Simulation summary

wurtzite Al0.75Sc0.25N doped with Si (18.8% of cation sites), charge-compensated by cation vacancies (6.25% of cation sites), stress-free, one quasi-random Al24Sc12Si9N48 cell / r2SCAN+rVV10 (remark: not checked against measurements) / cell length a: 3.224 Å / c lattice parameter: 4.845 Å
methylated silica glass (SiCOH) with equal numbers of methyl groups and Si atoms (simulation cell Si22C22O33H66), reaction Si-O + HCl → Si-Cl + H-O of one molecule with one Si-O bond, at one 1.61 Å bond picked as typical, with the attacked Si bonded to 3 O and 1 C, and the leaving O to 2 Si at an angle of 149° to the bond / PBE0-D3(BJ) on r2SCAN+rVV10 geometries (remark: barely checked against measurements; the glass is a bond-switching model; probably about 0.2 eV too low, to judge by coupled cluster on molecules) / reaction barrier measured from the free molecule and the empty glass: 1.30 eV / ETS − E(lowest state of the molecule beside the bond): 1.78 eV
a-SiO2 slab with 4.1 surface OH per nm², reaction O-H* + MoO2Cl2 → O-MoO2Cl* + HCl at a full inhibitor layer of acetic acid (bound by AcOH + OH* → C2H3O2* + H2O; 3.4 per nm²), less one molecule per cell,, 1.45 nm² cell / ωB97M-V//r2SCAN+rVV10 (remark: not checked against measurements; one patch of a glass that a learned potential made; the slab has a lower form) / reaction energy from the separated reactants to the adsorbed products: -0.37 eV
H-covered InP(001)-2×2, reaction Ga(C2H5)3(g) + H* → Ga(C2H5)2* + C2H6(g) (exchange with a surface group; the molecule's C atom bonds to the surface group's H atom, and the rest of the molecule stays on the surface) at a surface P atom, one H on each dimer, 1.39 nm² cell / ωB97M-V//r2SCAN+rVV10 (remark: not checked against measurements; includes a rearrangement after desorption) / product desorption energy: -0.05 eV
one Cr atom on free-standing monolayer 1T-PtS2 with one S vacancy in the upper face, where it lands from above / r2SCAN+rVV10 (remark: this method missed its lab check) / out-of-plane position relative to the sheet center plane: 1.49 Å
CsCl-type RuAl(110) under a thin melt-quenched SiO2 layer deposited with about 4 extra O atoms per nm², layer of 43 atoms per nm², mean of 2 samples, 101 Å² surface cell / PBEsol + Boltzmann transport (remark: the same calculation in r2SCAN missed its lab check on pure metals; a learned potential made the layer) / degree of diffuse electron scattering, 1 - p (0 when purely specular): 0.725 / dρ/d(1/t) per surface in the thick-film limit, averaged over transport directions: 7.88 μΩ cm nm / (ρ − ρ_bulk)·d per surface of a thick film, current parallel to [001]: 4.10 μΩ cm nm / (ρ − ρ_bulk)·d per surface of a thick film, current parallel to [1-10]: 11.67 μΩ cm nm
O at a Σ3(110) twist GB in bcc Mo, most stable site, one solute atom per 0.84 nm² / DFT-r2SCAN / shortest O-Mo distance from the solute: 2.02 Å / Bader charge of the oxygen solute: -1.29 e / V_Voronoi of the O solute: 9.7 Å^3
gas-phase dissociative electron attachment e⁻ + ZrCl4(NMe3) → ZrCl3(NMe3)⁻ + Cl / r2SCAN-D4//ωB97X-D3(BJ) (remark: not checked against measurements; a ground state's spin is unsure) / 0 K thermochemical threshold energy: 4.13 eV
unsupported (011) nanosheet comprising 7 cationic layers of m-ZrO2 (P21/c), bare / r2SCAN+rVV10 (remark: not checked against measurements) / average Bader charge per cation in cation layer 7 from the higher-E_vac surface: 2.60 e
amorphous In-Ga-Zn oxide (In:Ga:Zn = 4:2:3), O atom (bonded to 2 In, 1 Ga and 1 Zn; 3.40 Å from the defect) at interstitial H (charge -1; as H on metal; nearest metals In at 1.7 Å, In at 2.1 Å, Zn at 2.9 Å, Ga at 3.0 Å and In at 3.1 Å) / DFT-r2SCAN (remark: such values missed their lab check; a learned potential made the glass; usually not the lowest form at this charge) / ¹⁷O quadrupolar coupling constant C_Q: -2.46 MHz / EFG asymmetry parameter η: 0.74
gas-phase dissociative ionization e⁻ + SeHEt → SeH + C2H5⁺ + 2 e⁻ / r2SCAN-D4//ωB97X-D3(BJ) (remark: not checked against measurements) / 0 K thermochemical threshold energy: 10.72 eV
Ir_3 cluster on monolayer MoTe2, lowest form found, unreacted with the surface / DFT-PBEsol (remark: the same calculation in r2SCAN+rVV10 missed its lab check; rests on an intact structure that is metastable against reacting with the surface) / average adatom–adatom binding energy per atom of the cluster, isolated-adatom reference (positive = attractive): 0.81 eV / energy cost of splitting off one atom as an isolated adatom: 1.95 eV / E_form per atom (vs. bulk metal): 3.30 eV / mean adsorption energy per atom relative to free atoms (positive = exothermic): 5.07 eV
anatase (TiO2), Ti-site Cu (Cu_{Ti}), charge -1, spin 1, about D2d symmetry, nucleus: O with 2 Ti at 1.90 to 1.91 Å and 1 Cu at 1.99 Å, 1.99 Å from the atom with the most spin, mean of 2 alike / DD-PBE0 on HSE06 geometries / isotropic hyperfine parameter a for ¹⁷O: -23.9 MHz / A_dip(¹⁷O) (A∥ = A_iso + 2A_dip): -14.8 MHz / ¹⁷O CQ: 3.25 MHz / Voronoi atomic spin population ρ: 0.177 electrons
H2PO4⁻-mediated hydrolysis of the Si–O linkage in the SiO2 model compound SiF3-OSi(OH)3 under aqueous conditions, 3 further explicit waters, etchant at 1 mol/L, an alternative to the lowest path found, associative path / r2SCAN-D4/SMD//B3LYP-D4 (remark: this method missed its lab check; the vibrations don't confirm a saddle) / effective activation Gibbs energy at 25 °C (maximum rise above the lowest preceding minimum, reactants included): 51.4 kJ/mol
α-PdCl2(110) surface, reaction Pd* + 2 Cl* + 2 CO(g) → Pd vacancy + PdCl2(CO)2(g) at a top Pd atom (originally bonded to 4 Cl), 1.55 nm² cell / rev-vdW-DF2//r2SCAN+rVV10 (remark: not checked against measurements) / overall reaction energy per atom removed: 1.42 eV
Si dangling bond (backed by three Si) with added OH near the interface of Al2O3 on Si(001), 0.9 Å into the Si from interface 1, the upper (001) face of Si against Al2O3 / HISS (remark: one site in one model; shallow levels aren't counted; a lower structure may be missing; the passivant also bonds to other atoms) / q for all EF within the Si band gap: 0.00 e
(0001)-oriented SiC (4H polytype) with one hydrogen atom bonded to each uppermost silicon atom, band of the rock of CH3 bonded to Si (the 3rd highest in wavenumber of 3 such; one mode per cell) at the reacting site after the step Si-H* + SiMe3(NMe2) → Si-SiMe3* + HNMe2, 1.0 nm² cell / r2SCAN+rVV10 (remark: not checked against measurements; the product may have lower forms) / IR band intensity per simulation cell (electric field along the surface normal): 0.0 km/mol
InGaZnO4 [P2/m], Al on Ga's site next to interstitial F, Ga and Zn ordered in rows, charge +2, spin 3/2, about C1 symmetry, nucleus: In with 6 O at 2.13 to 2.27 Å, 3.31 Å from the atom with the most spin / DD-PBE0 on HSE06 geometries (remark: the sign means little, as η is near 1) / quadrupolar coupling constant CQ of ¹¹⁵In: -148 MHz
antipolar orthorhombic Pbca ZrO2 with cation fractions of 6.25% lanthanum and 6.25% niobium, stress-free, one quasi-random Zr28La2Nb2O64 cell / DFT-PBEsol (remark: not checked against measurements) / pseudocubic lattice parameter, shortest axis: 5.058 Å / middle pseudocubic lattice parameter: 5.103 Å / long-axis lattice parameter of the pseudocubic cell: 5.262 Å
intermediate in the insertion AlH(CH3)2(g) + SiF2(g) → Al(SiHF2)(CH3)2(g), singlet, with both the old and the new bonds, off the path / PW6B95-D3(BJ)//ωB97X-D3(BJ) (remark: not checked against measurements) / H − H(separated reactants) at 298 K: -102.5 kJ/mol
reaction W((CH3)3CN)2(N(CH3)2)2(g) + 5 SiH2I2(g) → WSi2(s) + 2 CH3C(CH2)CH3(g) + 2 CH3NCH2(g) + 3 SiI2(g) + 2 H2(g) + 2 NH3(g) + 4 HI(g) / r2SCAN+rVV10//rev-vdW-DF2 (remark: this method missed its lab check, putting depositions too far uphill) / ZPE-uncorrected reaction energy (electronic energies only): 9.00 eV / reaction free energy at 200 °C with each gas at 1 bar: 2.32 eV / reaction free energy at 300 °C with each gas at 1 bar: 1.04 eV / reaction free energy at 400 °C with each gas at 1 bar: -0.24 eV
gaseous Hacnac, name: 4-methylamino-3-penten-2-one / binary-encounter-Bethe (BEB) theory on Hartree-Fock orbitals with an ωB97M-V threshold (remark: not checked against measurements) / electron energy E_max at peak ionization cross section: 80 eV
metal-ferroelectric-metal stack of (001)-oriented P4mm PbTiO3 and Pt(001) electrodes at zero bias, 16 cation planes thick, ending in TiO2 below and PbO above, fcc Pt strained to fit the film, abrupt single-domain model, polarized away from the top interface, planes counted from the interface that the polarization points away from / r2SCAN+rVV10 (remark: not checked against measurements) / average cation Bader charge in cation layer 1: 1.40 e / average cation Bader charge in cation layer 2: 2.29 e / average cation Bader charge in cation layer 3: 1.43 e / average cation Bader charge in cation layer 4: 2.30 e / average cation Bader charge in cation layer 5: 1.43 e / average cation Bader charge in cation layer 6: 2.30 e
gas-phase dissociative ionization e⁻ + SiH(OEt)2 → Si(OEt)2 + H⁺ + 2 e⁻ / PBE0-D3(BJ)//ωB97X-D3(BJ) (remark: not checked against measurements) / 0 K thermochemical threshold energy: 15.42 eV
MoF3 adsorbed on Si-terminated Mo5Si3(110) / RPBE//rev-vdW-DF2 (remark: the same calculation in rev-vdW-DF2 missed its lab check on binding energies) / adsorption free energy in the harmonic approximation at 200 °C and 10 Pa: -0.65 eV / adsorption free energy in the harmonic approximation at 300 °C and 10 Pa: -0.36 eV / adsorption free energy in the harmonic approximation at 400 °C and 10 Pa: -0.07 eV
ScAl7N8 [Cm], As on N's site, an ordered alloy, on the 2a site with 4 Al neighbours at a mean 1.94 Å / DFT-HSE06 / emission linewidth at 300 K for electron capture by the +1 charge state: 0.57 eV
Ge–O bond cleavage in Ge(OH)3-OGe(OH)3 (a cluster model of GeO2) by H2O2 in aqueous solution with the reagent's O–O bond left intact, 3 further explicit waters, etchant at 1 mol/L, associative path / ωB97M-V/C-PCM//B3LYP-D4 (remark: this method missed its lab check) / effective activation Gibbs energy at 25 °C (maximum rise above the lowest preceding minimum, reactants included): 47.7 kJ/mol / common logarithm of the transition-state theory (TST) rate per bond per second in 1 molar etchant at 25 °C: 4.4
Σ19 [1-10](331) symmetric tilt boundary in face-centred cubic Cu / DFT-PBEsol (remark: the same calculation in r2SCAN missed its lab check) / GBE (grain boundary energy): 0.940 J/m2
amorphous Si3N4 with 4.3 NH2 and 4.3 NH per nm², reaction Mo(CO)6 → MoC6O6(NH2)* (in which the surface's Si-N bond parts, with what it took from the surface in brackets), 1.16 nm² cell / rev-vdW-DF2//r2SCAN+rVV10 (remark: not checked against measurements; its edge-sharing tetrahedra may be unusually reactive; one patch of a glass that a learned potential made; the slab has a lower form) / reaction energy with the products still adsorbed and the surface annealed, referenced to the separated reactants: -0.46 eV
amorphous Si4O5N2 network, reaction Si-O + NH3 → Si-NH2 + H-O of one molecule with one Si-O bond, at one 1.67 Å bond picked for a low transition state and for a low product, with the attacked Si bonded to 3 O and 1 N, and the leaving O to 2 Si at an angle of 91° to the bond / PBE0-D3(BJ) on r2SCAN+rVV10 geometries (remark: a learned potential made the glass; the molecule is no longer intact at the start) / computed Γ-point band gap of the supercell in the pre-reaction complex: 5.54 eV
second intermediate species in hydrolytic Si–N bond scission aided by H3PO4 in Si(NH2)2F-NHSiH3 (a molecular model of silicon nitride) in aqueous medium, 3 further explicit waters, etchant at 1 mol/L, associative path; at this point: adduct / ωB97M-V/SMD//B3LYP-D4 / Wiberg bond index of the Si–N bond to the leaving group: 0.82 / IAO net charge q(Si) of the central atom: 1.85 e / leaving N atom charge (IAO): -1.19 e / Si-O Wiberg bond order (new bond): 0.66
diamond cubic Si [Fd-3m], H–Au complex (H_{i}–Au_{Si}), charge -1, spin 1/2, about C1 symmetry, nucleus: Si with 4 Si at 2.36 to 2.37 Å, 7.72 Å from the atom with the most spin / r2SCAN on HSE06 geometries / Voronoi atomic spin population ρ: 0.033 electrons